Calculations on Ba2Zn4SnSi3 (No. 115) with DFT-r2SCAN yield a reflectance (450 nm) of 56 %, a reflectance (550 nm) of 50 %, a reflectance (633 nm) of 48 % and a reflectance (650 nm) of 48 %. Calculations on CoFe(PO4)F (Cc) with r2SCAN+U shifted to the HSE06 gap yield a refractive index at long wavelengths of 1.71, an electronic permittivity of 2.93, a refractive index at 589 nm of 1.73, a birefringence at long wavelengths of 0.015, a birefringence at 589 nm of 0.016 and a Abbe number of 51. With r2SCAN+rVV10, we obtain for C28H28Br2Cd2N4O10 (P-1) a distance to the next valence band of 0.23 eV. With DFT-r2SCAN, we obtain for Y3Rh2Sn3 (No. 189) an interband ε2 (0.5 eV) of 67, an interband ε2 (0.75 eV) of 55, an interband ε2 (1 eV) of 39, an interband ε2 (1.25 eV) of 30, an interband ε2 (1.5 eV) of 25 and an interband ε2 (2 eV) of 15. As measured, Na2HPO4 (P21/m) has a refractive index of 1.525 (at 589 nm, greatest principal value). Calculations on Na2HPO4 (No. 14) with r2SCAN shifted to the HSE06 gap yield a refractive index at 589 nm (at 27° from c) of 1.51, a refractive index at 589 nm (along b) of 1.51 and a refractive index at 589 nm (at 53° from a) of 1.56. With r2SCAN+U, we obtain for Cu9O2(SeO3)4Cl6 (No. 1) an electrons per atom (filled shells, O 2p) of 5.0 and a band centre from the valence band top (filled shells, O 2p) of -3.44 eV. With DFT-r2SCAN, we obtain for V5Cr3 (P4/mmm) a net magnetic moment of 0.15 μB per atom. With DFT-r2SCAN, we obtain for Sc6Co2Ge (No. 71) a mean Bader basin volume (Sc) of 14.0 Å³, a mean Bader basin volume (Co) of 25.3 Å³ and a mean Bader basin volume (Ge) of 34.8 Å³.